First-principles data

LiSbO3 in R-3
functional: PBEsol
computed minimum direct band gap: 3.208 eV

tetragonal ZrO2, biaxial ε∥ = +1.2%, (001) plane
functional: PBE
strain energy: 4.971 meV atom⁻¹
mean in-plane stress (negative in compression): 6.045 GPa